Simulation summary

crystal  system  method  remark  Bader charge of the reacting Al atom at the transition state [e]  Bader charge of the reacting S atom at the transition state [e]  Bader charge of the reacting Mo atom at the transition state [e]  Bader charge of the reacting Cl atom at the transition state [e]
a-Al2O3 slab with 7.2 surface OH per nm²  reaction [C2H5S]* + MoO2Cl2 → Cl* + [C2H5S]MoO2Cl at a full inhibitor layer of ethanethiol (bound by EtSH + OH* → C2H5S* + H2O; 4.5 per nm²), less one molecule per cell,, 1.11 nm² cell  r2SCAN+rVV10  one patch of a glass that a learned potential made; the slab has a lower form  2.56  -0.50  2.39  -0.76